formula & system & method & remark & ionization energy [eV] \\
\hline
InScSTe2 & free-standing 2D crystal, 2L, θ = 180°, S aligned over a subsurface Te atom & PBE+D3(BJ) & doubtful & 4.93 \\
Sb2SSeTe & free-standing 2D crystal, bilayer, parallel stacking, Te over S & PBE+D3(BJ) & doubtful & 5.77 \\